Compound & System & Theory & Remark & Adsorption energy (negative if bound) [eV] \\
\hline
SiH3(NMe2) adsorbed on α-quartz SiO2(0001) with 9.7 geminal silanols per nm² & intact molecule, surface coverage 0.70 nm^-2 & RPBE-D3//r2SCAN+rVV10 & the same calculation in r2SCAN+rVV10 missed its lab check & -0.50 \\